DFT results

[HSE06] Cu2GeSe2S (space group Imm2): V/N = 20.7 Å³/atom
[PBEsol] monoclinic BaRh2Si9 (space group C2/c, No. 15): V/N = 17.1 Å³/atom